Relaxed structures from a DFT study of S substituting for Si at the coincidence interface of Si-terminated NiSi2(111) with N-terminated TiN(111)

They can include metastable forms and reference structures, such as a clean host or a free molecule. Learned potentials proposed many of the starting structures, and made any amorphous part.

A slab (N48Ni36SSi71Ti36), relaxed in r2SCAN with the first 45 atoms held:
192
Lattice="9.52 3.2978 0 -7.616 6.5957 0 0 0 37.05" pbc="T T F"
Ti 0.306 1.656 12.431
Ti 2.287 3.661 12.417
Ti -0.454 4.377 12.404
Ti -3.348 4.911 12.533
Ti 3.202 8.759 12.548
Ti -2.504 2.222 12.554
Ti 5.094 3.204 12.62
Ti 4.212 5.913 12.556
Ti 1.45 6.527 12.563
Ti -1.447 7.036 12.591
Ti -4.405 7.54 12.559
Ti 0.417 9.352 12.62
N 1.895 2.041 13.598
N -0.888 2.814 13.59
N 1.159 4.834 13.589
N 6.697 3.858 13.659
N -1.688 5.34 13.724
N 0.177 7.631 13.656
N -2.803 8.081 13.655
N 0.099 0.089 13.759
N -3.789 3.319 13.809
N 3.753 4.257 13.755
N -4.71 5.871 13.808
N 3.059 7.093 13.819
Si -4.98 4.329 14.694
Si 1.004 1.163 14.906
Si -1.187 4.036 14.895
Si 2.369 4.491 14.895
Si 6.536 4.207 15.338
Si 0.58 7.601 15.334
Si -3.011 7.752 15.336
Ni -3.132 3.182 15.876
Ni -4.908 6.486 15.88
Ni 2.627 6.594 15.879
Ni 0.74 3.223 16.095
Ni 8.427 3.162 16.114
Ni 4.562 3.312 16.117
Ni -1.251 6.493 16.138
Si -1.142 2.089 16.631
Si 2.664 2.154 16.641
Si 0.696 5.419 16.644
Si -3.08 5.336 16.718
Si 4.481 5.473 16.72
Si -1.163 8.72 16.693
Si 2.723 8.744 16.725
N 1.996 2.125 6.501
N -0.874 2.678 6.5
N -3.728 3.229 6.519
N 6.744 3.775 6.528
N 3.9 4.328 6.516
N 1.041 4.887 6.5
N -1.819 5.435 6.512
N -4.672 5.974 6.518
N -7.534 6.524 6.516
N 2.944 7.083 6.52
N 0.085 7.637 6.527
N -2.762 8.176 6.526
Ti -1.184 1.029 7.331
Ti 3.579 2.682 7.33
Ti 0.721 3.231 7.297
Ti -2.134 3.783 7.318
Ti -4.991 4.33 7.335
Ti 5.485 4.878 7.342
Ti 2.627 5.427 7.323
Ti -0.233 5.981 7.326
Ti -3.089 6.533 7.337
Ti -5.946 7.078 7.322
Ti 1.67 8.174 7.343
Ti -1.183 8.727 7.362
N 0.393 1.575 8.838
N 2.318 3.772 8.839
N -0.547 4.341 8.835
N 5.162 3.219 8.886
N -3.403 4.881 8.879
N -6.265 5.43 8.883
N 7.048 5.429 8.867
N 4.211 5.974 8.883
N 1.366 6.543 8.866
N -1.489 7.083 8.881
N -4.349 7.611 8.865
N 0.394 9.285 8.886
Ti 1.992 2.112 9.978
Ti -0.881 2.685 9.974
Ti 3.898 4.327 10.014
Ti 1.054 4.89 9.973
Ti -1.818 5.434 9.998
Ti -4.673 5.966 10.036
Ti -7.534 6.525 10.014
Ti 5.785 6.53 10.035
Ti 2.951 7.086 10.043
Ti 6.732 3.783 10.067
Ti 0.102 7.642 10.062
Ti -2.766 8.16 10.06
N 0.719 3.228 11.178
N -2.138 3.798 11.239
N 2.64 5.42 11.249
N -5.958 7.066 11.249
N 3.586 2.629 11.268
N -4.992 4.329 11.297
N 8.289 4.347 11.269
N 5.463 4.866 11.301
N -0.192 6.013 11.259
N -3.068 6.52 11.29
N 1.669 8.198 11.3
N -1.183 8.73 11.346
Si -3.103 3.208 18.185
Si -4.945 6.49 18.187
Si 2.651 6.559 18.19
Si 0.744 3.22 18.308
Si 8.407 3.227 18.323
Si 4.513 3.269 18.325
Si -1.19 6.472 18.338
Ni -1.197 2.139 19.033
Ni 2.651 2.073 19.045
Ni 0.771 5.447 19.034
Ni -1.174 8.723 19.027
Ni -3.095 5.376 19.084
Ni 4.526 5.463 19.087
Ni 2.682 8.723 19.096
Si 0.727 1.033 19.814
Si -1.154 4.327 19.796
Si 2.639 4.307 19.786
Si 6.439 4.335 19.8
Si -3.068 7.591 19.815
Si 0.747 7.632 19.803
Si -4.978 4.326 19.87
Si -1.168 2.136 21.37
Si 2.644 2.1 21.378
Si -3.092 5.405 21.394
Si 0.746 5.425 21.361
Si 4.555 5.445 21.392
Si -1.169 8.724 21.373
Si 2.642 8.722 21.403
Ni -1.158 4.34 22.117
Ni 2.652 4.305 22.1
Ni 6.468 4.336 22.124
Ni -3.066 7.6 22.149
Ni 0.719 7.62 22.125
Ni 0.721 1.03 22.154
Ni -4.987 4.332 22.202
Si -3.051 3.228 22.928
Si 0.724 3.228 22.909
Si 4.583 3.229 22.874
Si 8.348 3.223 22.945
Si 2.622 6.511 22.899
Si -5.002 6.544 22.958
Si -1.167 6.5 22.96
Si 2.667 4.313 24.435
Si -1.172 4.274 24.539
Si -5.006 4.358 24.513
Si 6.559 4.377 24.541
Si -3.071 7.609 24.491
Si 0.709 7.588 24.469
Si 0.632 1.078 24.6
Ni 4.62 3.228 25.131
Ni 8.341 3.123 25.222
Ni -3.114 3.281 25.193
Ni 0.775 3.29 25.167
Ni 2.605 6.502 25.18
Ni -1.19 6.506 25.272
Ni -5.007 6.562 25.262
Si 2.673 2.188 25.906
Si 4.535 5.418 25.902
Si 0.721 5.418 26.046
Si 2.634 8.693 26.024
Si -3.119 5.442 26.054
Si -1.165 8.715 26.063
Ni -1.137 2.071 26.491
Si -3.033 3.203 27.509
Si 0.677 3.189 27.51
Si 4.602 3.234 27.493
Si 8.421 3.219 27.595
Si 2.605 6.465 27.557
Si -1.186 6.553 27.646
Si -5.054 6.575 27.72
Ni 2.747 2.248 28.114
Ni 4.538 5.393 28.099
Ni -3.106 5.419 28.318
Ni 0.696 5.369 28.341
Ni 2.645 8.588 28.278
Ni -1.177 8.756 28.373
Ni 0.632 1.166 28.652
Si -1.312 2.121 28.951
Si 0.736 7.601 29.03
Si 4.535 7.515 29.108
Si -3.133 7.651 29.115
Si -1.232 4.473 29.154
Si 2.627 4.389 29.261
Si 6.149 4.273 29.365
Si 2.04 2.131 30.245
Si 4.415 5.49 30.522
S -3.854 7.746 31.154

A slab (N48Ni36Si72Ti36), relaxed in r2SCAN with the first 45 atoms held:
192
Lattice="9.52 3.2978 0 -7.616 6.5957 0 0 0 37.05" pbc="T T F"
Ti 0.306 1.656 12.431
Ti 2.287 3.661 12.417
Ti -0.454 4.377 12.404
Ti -3.348 4.911 12.533
Ti 3.202 8.759 12.548
Ti -2.504 2.222 12.554
Ti 5.094 3.204 12.62
Ti 4.212 5.913 12.556
Ti 1.45 6.527 12.563
Ti -1.447 7.036 12.591
Ti -4.405 7.54 12.559
Ti 0.417 9.352 12.62
N 1.895 2.041 13.598
N -0.888 2.814 13.59
N 1.159 4.834 13.589
N 6.697 3.858 13.659
N -1.688 5.34 13.724
N 0.177 7.631 13.656
N -2.803 8.081 13.655
N 0.099 0.089 13.759
N -3.789 3.319 13.809
N 3.753 4.257 13.755
N -4.71 5.871 13.808
N 3.059 7.093 13.819
Si -4.98 4.329 14.694
Si 1.004 1.163 14.906
Si -1.187 4.036 14.895
Si 2.369 4.491 14.895
Si 6.536 4.207 15.338
Si 0.58 7.601 15.334
Si -3.011 7.752 15.336
Ni -3.132 3.182 15.876
Ni -4.908 6.486 15.88
Ni 2.627 6.594 15.879
Ni 0.74 3.223 16.095
Ni 8.427 3.162 16.114
Ni 4.562 3.312 16.117
Ni -1.251 6.493 16.138
Si -1.142 2.089 16.631
Si 2.664 2.154 16.641
Si 0.696 5.419 16.644
Si -3.08 5.336 16.718
Si 4.481 5.473 16.72
Si -1.163 8.72 16.693
Si 2.723 8.744 16.725
N 1.995 2.124 6.501
N -0.875 2.677 6.5
N -3.729 3.228 6.519
N 6.743 3.774 6.528
N 3.899 4.327 6.516
N 1.04 4.886 6.5
N -1.82 5.434 6.512
N -4.673 5.974 6.518
N 2.943 7.082 6.52
N 0.084 7.636 6.527
N -2.763 8.175 6.526
N 1.985 9.821 6.516
Ti -1.185 1.028 7.331
Ti 3.578 2.681 7.33
Ti 0.72 3.23 7.297
Ti -2.135 3.782 7.318
Ti -4.992 4.329 7.335
Ti 5.484 4.878 7.342
Ti 2.626 5.426 7.322
Ti -0.234 5.98 7.326
Ti -3.091 6.533 7.337
Ti -5.947 7.077 7.322
Ti 1.669 8.173 7.342
Ti -1.184 8.726 7.362
N 0.392 1.575 8.839
N 2.317 3.772 8.839
N -0.547 4.34 8.835
N 5.161 3.218 8.886
N -3.404 4.881 8.879
N -6.265 5.429 8.883
N 7.048 5.429 8.867
N 4.211 5.973 8.883
N 1.366 6.543 8.866
N -1.489 7.083 8.881
N -4.349 7.61 8.866
N 0.394 9.285 8.886
Ti 1.992 2.112 9.978
Ti -0.881 2.685 9.974
Ti 3.898 4.326 10.013
Ti 1.053 4.89 9.973
Ti -1.818 5.434 9.998
Ti -4.674 5.966 10.036
Ti -7.535 6.525 10.014
Ti 5.785 6.53 10.034
Ti 2.951 7.086 10.043
Ti 6.731 3.783 10.066
Ti 0.102 7.642 10.062
Ti -2.767 8.159 10.06
N 0.719 3.228 11.178
N -2.138 3.797 11.239
N 2.64 5.42 11.249
N -5.958 7.066 11.249
N 3.586 2.629 11.268
N -4.992 4.328 11.297
N 8.289 4.347 11.269
N 5.462 4.866 11.301
N -0.192 6.013 11.259
N -3.069 6.52 11.29
N 1.669 8.198 11.301
N -1.184 8.73 11.346
Si -3.104 3.207 18.184
Si -4.942 6.489 18.19
Si 2.652 6.556 18.191
Si 0.741 3.214 18.309
Si 8.407 3.225 18.322
Si 4.515 3.267 18.325
Si -1.187 6.47 18.339
Ni -1.205 2.134 19.035
Ni 2.652 2.075 19.046
Ni 0.772 5.439 19.031
Ni -1.171 8.722 19.025
Ni -3.09 5.374 19.087
Ni 4.529 5.459 19.087
Ni 2.683 8.723 19.089
Si 0.726 1.034 19.807
Si -1.152 4.321 19.801
Si 2.643 4.307 19.791
Si 6.435 4.328 19.813
Si -3.066 7.591 19.811
Si 0.749 7.626 19.794
Si -4.978 4.324 19.862
Si -1.177 2.128 21.373
Si 2.648 2.108 21.379
Si -3.088 5.4 21.395
Si 0.748 5.414 21.36
Si 4.559 5.441 21.393
Si -1.171 8.717 21.371
Si 2.642 8.723 21.393
Ni 0.72 1.037 22.14
Ni -1.155 4.325 22.13
Ni 2.659 4.314 22.111
Ni -3.066 7.597 22.14
Ni 0.722 7.607 22.109
Ni -4.989 4.331 22.188
Ni 6.459 4.321 22.151
Si -3.061 3.225 22.918
Si 0.738 3.227 22.919
Si 4.572 3.216 22.907
Si 8.354 3.212 22.926
Si -5.009 6.542 22.94
Si -1.168 6.492 22.948
Si 2.624 6.518 22.911
Si 0.706 7.572 24.443
Si 2.677 4.332 24.45
Si -5.012 4.358 24.491
Si -3.078 7.605 24.474
Si 0.631 1.086 24.578
Si -1.165 4.24 24.556
Si 6.55 4.364 24.565
Ni 8.35 3.094 25.195
Ni 4.585 3.2 25.184
Ni -3.137 3.276 25.178
Ni 0.812 3.299 25.188
Ni 2.611 6.532 25.213
Ni -5.007 6.565 25.233
Ni -1.192 6.493 25.26
Si 4.528 5.404 25.913
Si 2.647 2.165 26.017
Si -3.109 5.428 26.025
Si 0.729 5.443 26.041
Si -1.185 8.7 26.028
Si 2.646 8.709 26.069
Ni -1.177 2.103 26.373
Si -3.078 3.226 27.479
Si 4.508 3.194 27.535
Si 8.302 3.162 27.496
Si 0.653 3.279 27.505
Si 2.619 6.538 27.596
Si -4.98 6.563 27.56
Si -1.185 6.554 27.614
Ni 4.511 5.385 28.109
Ni 0.35 1.21 28.23
Ni 2.619 2.176 28.294
Ni -3.1 5.433 28.308
Ni 0.712 5.415 28.347
Ni -1.196 8.755 28.347
Ni 2.704 8.687 28.418
Si -1.418 2.193 28.908
Si 4.596 7.502 29.139
Si 0.722 7.625 29.056
Si 2.657 4.35 29.193
Si -1.215 4.516 29.166
Si -3.08 7.629 29.171
Si 6.123 4.25 29.359
Si 1.528 0.562 29.887
Si 4.405 5.462 30.54
Si 3.115 2.11 30.739

A slab (N48Ni36SSi71Ti36), relaxed in r2SCAN with the first 45 atoms held:
192
Lattice="9.52 3.2978 0 -7.616 6.5957 0 0 0 37.05" pbc="T T F"
Ti 0.306 1.656 12.431
Ti 2.287 3.661 12.417
Ti -0.454 4.377 12.404
Ti -3.348 4.911 12.533
Ti 3.202 8.759 12.548
Ti -2.504 2.222 12.554
Ti 5.094 3.204 12.62
Ti 4.212 5.913 12.556
Ti 1.45 6.527 12.563
Ti -1.447 7.036 12.591
Ti -4.405 7.54 12.559
Ti 0.417 9.352 12.62
N 1.895 2.041 13.598
N -0.888 2.814 13.59
N 1.159 4.834 13.589
N 6.697 3.858 13.659
N -1.688 5.34 13.724
N 0.177 7.631 13.656
N -2.803 8.081 13.655
N 0.099 0.089 13.759
N -3.789 3.319 13.809
N 3.753 4.257 13.755
N -4.71 5.871 13.808
N 3.059 7.093 13.819
Si -4.98 4.329 14.694
Si 1.004 1.163 14.906
Si -1.187 4.036 14.895
Si 2.369 4.491 14.895
Si 6.536 4.207 15.338
Si 0.58 7.601 15.334
Si -3.011 7.752 15.336
Ni -3.132 3.182 15.876
Ni -4.908 6.486 15.88
Ni 2.627 6.594 15.879
Ni 0.74 3.223 16.095
Ni 8.427 3.162 16.114
Ni 4.562 3.312 16.117
Ni -1.251 6.493 16.138
Si -1.142 2.089 16.631
Si 2.664 2.154 16.641
Si 0.696 5.419 16.644
Si -3.08 5.336 16.718
Si 4.481 5.473 16.72
Si -1.163 8.72 16.693
Si 2.723 8.744 16.725
N 1.996 2.124 6.501
N -0.874 2.677 6.5
N -3.728 3.228 6.519
N 6.744 3.774 6.528
N 3.9 4.327 6.516
N 1.041 4.886 6.5
N -1.82 5.434 6.512
N -4.672 5.974 6.518
N 2.944 7.082 6.52
N 0.085 7.636 6.527
N -2.762 8.175 6.526
N 1.986 9.821 6.516
Ti -1.184 1.028 7.331
Ti 3.579 2.681 7.33
Ti 0.721 3.23 7.297
Ti -2.134 3.782 7.318
Ti -4.991 4.329 7.335
Ti 5.485 4.878 7.342
Ti 2.627 5.426 7.322
Ti -0.233 5.98 7.326
Ti -3.09 6.533 7.337
Ti -5.947 7.077 7.322
Ti 1.67 8.173 7.342
Ti -1.183 8.726 7.362
N 0.393 1.575 8.839
N 2.318 3.772 8.839
N -0.547 4.34 8.835
N 5.162 3.218 8.886
N -3.403 4.881 8.879
N -6.265 5.429 8.883
N 7.048 5.429 8.867
N 4.211 5.973 8.883
N 1.366 6.543 8.866
N -1.489 7.083 8.881
N -4.349 7.61 8.865
N 0.394 9.285 8.886
Ti 1.992 2.111 9.978
Ti -0.881 2.685 9.973
Ti 3.898 4.326 10.014
Ti 1.054 4.89 9.973
Ti -1.818 5.434 9.998
Ti -4.673 5.966 10.036
Ti -7.534 6.525 10.014
Ti 5.786 6.53 10.034
Ti 2.951 7.085 10.043
Ti 6.732 3.783 10.066
Ti 0.102 7.642 10.062
Ti -2.767 8.159 10.06
N 0.719 3.228 11.178
N -2.138 3.797 11.239
N 2.64 5.42 11.249
N -5.958 7.066 11.249
N 3.586 2.629 11.268
N -4.992 4.328 11.297
N 8.289 4.347 11.269
N 5.463 4.866 11.301
N -0.192 6.013 11.259
N -3.068 6.52 11.29
N 1.669 8.198 11.3
N -1.183 8.73 11.346
Si -3.107 3.207 18.186
Si -4.946 6.491 18.189
Si 2.652 6.559 18.191
Si 0.741 3.22 18.309
Si 8.406 3.227 18.323
Si 4.513 3.267 18.325
Si -1.188 6.472 18.339
Ni -1.203 2.138 19.033
Ni 2.648 2.076 19.045
Ni 0.774 5.448 19.035
Ni -1.171 8.722 19.023
Ni -3.094 5.375 19.082
Ni 4.524 5.457 19.09
Ni 2.681 8.724 19.094
Si 0.723 1.036 19.812
Si -1.151 4.326 19.794
Si 2.639 4.306 19.797
Si 6.437 4.329 19.806
Si -3.068 7.593 19.806
Si 0.747 7.632 19.805
Si -4.979 4.322 19.862
Si -1.173 2.133 21.372
Si 2.642 2.104 21.379
Si -3.089 5.401 21.39
Si 0.753 5.423 21.364
Si 4.557 5.436 21.397
Si -1.169 8.719 21.369
Si 2.643 8.723 21.401
Ni 0.716 1.035 22.149
Ni -1.15 4.339 22.112
Ni 2.653 4.306 22.122
Ni 6.467 4.322 22.137
Ni -3.067 7.599 22.13
Ni 0.722 7.617 22.13
Ni -4.985 4.325 22.188
Si -3.047 3.225 22.91
Si 0.725 3.225 22.928
Si 4.579 3.217 22.896
Si -5.005 6.541 22.939
Si 2.624 6.515 22.911
Si 8.353 3.22 22.955
Si -1.173 6.501 22.952
Si -1.159 4.269 24.526
Si 2.668 4.314 24.463
Si -5.002 4.351 24.494
Si 6.555 4.356 24.548
Si -3.08 7.608 24.467
Si 0.704 7.585 24.472
Si 0.635 1.078 24.59
Ni 8.352 3.111 25.241
Ni 4.602 3.205 25.166
Ni -3.099 3.271 25.165
Ni 0.783 3.284 25.206
Ni 2.611 6.521 25.205
Ni -5.002 6.556 25.226
Ni -1.205 6.506 25.263
Si 4.553 5.414 25.879
Si 2.661 2.166 25.974
Si -3.126 5.426 26.038
Si 0.714 5.431 26.03
Si -1.174 8.708 26.069
Si 2.653 8.702 26.074
Ni -1.133 2.05 26.526
Si -3.043 3.213 27.476
Si 4.538 3.202 27.528
Si 0.659 3.184 27.567
Si 8.372 3.198 27.581
Si 2.613 6.492 27.569
Si -5.035 6.591 27.592
Si -1.225 6.559 27.616
Ni 4.551 5.4 28.06
Ni 2.665 2.226 28.23
Ni -3.131 5.422 28.321
Ni 0.674 5.396 28.312
Ni 2.675 8.602 28.389
Ni -1.205 8.75 28.398
Ni 0.517 1.133 28.639
Si -1.399 2.124 28.949
Si 0.688 7.576 29.014
Si 2.66 4.382 29.084
Si -1.231 4.463 29.125
Si 4.591 7.458 29.106
Si -3.136 7.605 29.151
Si 6.097 4.246 29.384
S -6.591 6.515 30.429
Si 2.446 1.584 30.486
Si 4.348 5.424 30.507

A slab (N48Ni36SSi71Ti36), relaxed in r2SCAN with the first 45 atoms held:
192
Lattice="9.52 3.2978 0 -7.616 6.5957 0 0 0 37.05" pbc="T T F"
Ti 0.306 1.656 12.431
Ti 2.287 3.661 12.417
Ti -0.454 4.377 12.404
Ti -3.348 4.911 12.533
Ti 3.202 8.759 12.548
Ti -2.504 2.222 12.554
Ti 5.094 3.204 12.62
Ti 4.212 5.913 12.556
Ti 1.45 6.527 12.563
Ti -1.447 7.036 12.591
Ti -4.405 7.54 12.559
Ti 0.417 9.352 12.62
N 1.895 2.041 13.598
N -0.888 2.814 13.59
N 1.159 4.834 13.589
N 6.697 3.858 13.659
N -1.688 5.34 13.724
N 0.177 7.631 13.656
N -2.803 8.081 13.655
N 0.099 0.089 13.759
N -3.789 3.319 13.809
N 3.753 4.257 13.755
N -4.71 5.871 13.808
N 3.059 7.093 13.819
Si -4.98 4.329 14.694
Si 1.004 1.163 14.906
Si -1.187 4.036 14.895
Si 2.369 4.491 14.895
Si 6.536 4.207 15.338
Si 0.58 7.601 15.334
Si -3.011 7.752 15.336
Ni -3.132 3.182 15.876
Ni -4.908 6.486 15.88
Ni 2.627 6.594 15.879
Ni 0.74 3.223 16.095
Ni 8.427 3.162 16.114
Ni 4.562 3.312 16.117
Ni -1.251 6.493 16.138
Si -1.142 2.089 16.631
Si 2.664 2.154 16.641
Si 0.696 5.419 16.644
Si -3.08 5.336 16.718
Si 4.481 5.473 16.72
Si -1.163 8.72 16.693
Si 2.723 8.744 16.725
N 1.996 2.124 6.501
N -0.874 2.677 6.5
N -3.728 3.228 6.519
N 6.744 3.774 6.528
N 3.9 4.327 6.516
N 1.041 4.886 6.5
N -1.82 5.434 6.512
N -4.672 5.974 6.518
N 2.944 7.082 6.52
N 0.085 7.636 6.527
N -2.762 8.175 6.526
N 1.986 9.821 6.516
Ti -1.184 1.028 7.331
Ti 3.579 2.681 7.33
Ti 0.72 3.23 7.298
Ti -2.134 3.782 7.318
Ti -4.992 4.329 7.335
Ti 5.485 4.878 7.342
Ti 2.626 5.426 7.323
Ti -0.233 5.98 7.326
Ti -3.09 6.533 7.337
Ti -5.947 7.077 7.322
Ti 1.67 8.173 7.342
Ti -1.184 8.726 7.362
N 0.393 1.575 8.839
N 2.318 3.772 8.839
N -0.547 4.34 8.835
N 5.162 3.218 8.886
N -3.403 4.881 8.879
N -6.265 5.429 8.883
N 7.048 5.429 8.867
N 4.211 5.973 8.883
N 1.366 6.543 8.866
N -1.489 7.083 8.881
N -4.349 7.61 8.866
N 0.394 9.285 8.886
Ti 1.992 2.112 9.978
Ti -0.881 2.685 9.974
Ti 3.898 4.327 10.014
Ti 1.054 4.89 9.973
Ti -1.818 5.434 9.998
Ti -4.673 5.966 10.036
Ti -7.534 6.525 10.014
Ti 5.786 6.53 10.035
Ti 2.951 7.086 10.043
Ti 6.732 3.783 10.067
Ti 0.102 7.642 10.062
Ti -2.767 8.16 10.06
N 0.719 3.228 11.178
N -2.138 3.797 11.239
N 2.64 5.42 11.249
N -5.958 7.066 11.249
N 3.586 2.629 11.268
N -4.992 4.328 11.297
N 8.289 4.347 11.269
N 5.463 4.866 11.301
N -0.192 6.013 11.259
N -3.068 6.52 11.29
N 1.669 8.198 11.301
N -1.183 8.73 11.346
Si -3.105 3.208 18.186
Si -4.941 6.487 18.19
Si 2.651 6.561 18.19
Si 0.742 3.217 18.309
Si 8.41 3.228 18.323
Si 4.517 3.268 18.324
Si -1.185 6.472 18.339
Ni -1.202 2.138 19.037
Ni 2.654 2.071 19.037
Ni 0.775 5.444 19.034
Ni -1.165 8.726 19.021
Ni -3.087 5.376 19.09
Ni 4.522 5.462 19.084
Ni 2.683 8.725 19.099
Si 0.728 1.038 19.811
Si -1.147 4.324 19.803
Si 2.642 4.3 19.789
Si 6.432 4.334 19.804
Si -3.06 7.596 19.808
Si 0.748 7.628 19.801
Si -4.974 4.325 19.864
Si -1.175 2.131 21.375
Si 2.651 2.095 21.371
Si -3.079 5.403 21.399
Si 0.753 5.412 21.362
Si 4.548 5.44 21.39
Si -1.166 8.725 21.368
Si 2.645 8.723 21.405
Ni 0.723 1.04 22.149
Ni -1.144 4.328 22.13
Ni 2.655 4.285 22.106
Ni 6.447 4.332 22.133
Ni -3.051 7.606 22.135
Ni 0.72 7.608 22.125
Ni -4.981 4.33 22.191
Si -3.046 3.228 22.926
Si 4.578 3.217 22.923
Si 8.345 3.225 22.909
Si 2.63 6.494 22.879
Si -4.991 6.551 22.934
Si 0.735 3.223 22.952
Si -1.169 6.491 22.963
Si 2.669 4.291 24.452
Si -4.984 4.351 24.491
Si 6.536 4.367 24.542
Si -3.061 7.625 24.479
Si 0.705 7.574 24.46
Si 0.652 1.085 24.583
Si -1.145 4.264 24.553
Ni 2.617 6.477 25.15
Ni 8.341 3.129 25.167
Ni 4.593 3.219 25.213
Ni -3.091 3.278 25.193
Ni 0.801 3.277 25.245
Ni -4.975 6.576 25.213
Ni -1.198 6.498 25.28
Si 4.554 5.432 25.929
Si 2.655 8.689 25.89
Si 2.664 2.155 26.038
Si -1.154 8.714 26.049
Si -3.125 5.441 26.08
Si 0.723 5.424 26.057
Ni -1.105 2.054 26.519
Si -3.013 3.231 27.493
Si 8.392 3.183 27.503
Si 2.58 6.449 27.515
Si 0.698 3.172 27.626
Si 4.569 3.273 27.563
Si -5.025 6.611 27.632
Si -1.22 6.566 27.642
Ni 4.555 5.505 28.138
Ni 2.68 8.588 28.094
Ni 2.72 2.24 28.299
Ni -1.155 8.773 28.346
Ni -3.122 5.429 28.376
Ni 0.675 5.414 28.353
Ni 0.533 1.067 28.667
Si -1.348 2.134 28.933
Si -3.083 7.664 29.046
Si 2.678 4.413 29.125
Si 0.758 7.644 29.08
Si -1.219 4.475 29.171
Si 4.564 7.585 29.266
Si 6.154 4.262 29.38
Si 2.601 8.549 30.398
Si 4.379 5.41 30.552
S 0.795 0.703 30.825
